Simulation summary

Crystal, Space group, System, Functional, Electronic DOS in a window of about ±0.4 eV centered on the Fermi energy [states/eV per atom]
HfPdCuIn, F-43m, "Ni substituting for Pd, 1 in 8", r²SCAN, 0.376
ordered TiTa0.5Nb0.5C2, I4/mmm, -, r2SCAN+SOC, 0.284
L12 NbRu3, -, -, r2SCAN-L, 1.119
WNiP, P31m, -, GGA-PBEsol, 0.585